sodium magnesium copper fluoride NaMgCuF₆ (#149), (112̄0) surface, 10.3 Å thin film; HISS (remark: doubtful: the run may have ended in a false, metastable or unconverged electronic or spin state); net spin moment: 0.11 μB/atom
Fe₅Rh intermetallic, slab model of the (100) surface, thickness t ≈ 13 Å; DFT-PBEsol; net spin moment: 2.34 μB/atom
RuCo₂Ag intermetallic (#156), (112̄0) surface, 5.3 Å thin film; DFT-r2SCAN; net spin moment: 1.33 μB/atom
CrAl intermetallic (#62); DFT (LDA); net spin moment: 0.00 μB/atom
FePd₂Au intermetallic (#123); DFT-HSE06 (remark: doubtful: the run may have ended in a false, metastable or unconverged electronic or spin state); net spin moment: 0.96 μB/atom
plutonium sulfide PuS (#225); DFT-r2SCAN; net spin moment: 2.89 μB/atom
Zr₄VCN₄ (#107); DFT-HSE06; net spin moment: 0.25 μB/atom
YMn2B2 (I4/mmm), (100) surface, 6.9 Å film; rVV10; net spin moment: 0.66 μB/atom